Simulation summary

Formula & Symmetry & System & Functional & Result \\
\hline
In2Au2Ag & P-3m1 & - & MACE-MPA-0 (machine-learned potential) & volume 22 Å³/atom \\
monoclinic strontium aluminum phosphide Sr3Al2P4 & C2/c & - & MACE-MPA-0 (machine-learned potential) & volume 25 Å³/atom \\
monoclinic barium magnesium platinum oxide BaMgPtO3 & C2/m & - & DFT-PBEsol & elastic Debye temperature 325.4 K \\
rhombohedral Al2B3P4As & R3m & - & vdW-DF-C09 & electron effective mass 0.38 m_e \\
Hf2TiC2 & R-3m & - & PET-OMAD-S (machine-learned potential) & volume 14 Å³/atom \\
rhombohedral RbRuF6 (rubidium hexafluororuthenate(V)) & R-3m & - & DFT-r2SCAN & lowest optical phonon at the zone centre (negative if imaginary) -41.05 cm⁻¹ \\
rock-salt BaTe & Fm-3m & -1.5% biaxial strain in the (110) plane & GW (G₀W₀@PBE) & calculated band gap 2.4 eV \\
PdO2F2 & P-1 & - & LDA+U & hole mass (harmonic mean over directions) 3.256 m_e \\